Calculations on a (100) surface slab of Ni5Pd4Fe4 (thickness t ≈ 9 Å (ordered-cell indices), Mn substitution at the outermost Fe sites) with HISS (remark: doubtful: the cells may be in different spin or electronic states, so their differences needn't come from the stated change) yield a vacuum work function of 4.00 eV. Calculations on orthorhombic RuV2 (010) [Cmcm] (t_film = 12.6 Å) with MS-B86bl yield a vacuum work function of 4.48 eV. With HSE12s, we obtain for tetragonal Ir2TaZr (110) [P4/mmm] (t_film = 6.3 Å) a vacuum work function of 4.15 eV. Calculations on the (100) surface of Ag7Cu [Cmmm] (19.4 Å film) with LDA yield a vacuum work function of 4.73 eV.